Calculated properties

formula, system, functional, remark, IR intensity per cell with the field normal to the surface [km/mol]
amorphous SiO₂ surface carrying 4.1 × 10¹⁴ OH/cm², "band of the bend of OH bonded to Si (the higher in wavenumber of 2 such; one mode per cell) at the reacting site before the step O-H* + O-Ru(EtCp)* → (O)2Ru* + EtCpH (earlier: Ru(EtCp)(dmpd) binds at O-H and loses dmpd as Hdmpd; dmpd = 2,4-dimethylpentadienyl), A_cell = 1.5 nm²", rev-vdW-DF2, "not checked against measurements; one small patch, and a learned potential made the glass", 9.1